Computed values

With GGA-PBEsol, we obtain for BaGeSi (space group P3m1) a logarithmic mean energy of the phonons that couple of 17.1 meV and a product of λ and the phonons' mean square energy of 137 meV².

With phonons alone in r²SCAN, at 300 K, we obtain for AuCd-type MoPt a mean free path of electrons at 300 K in r2SCAN of 6.7 nm.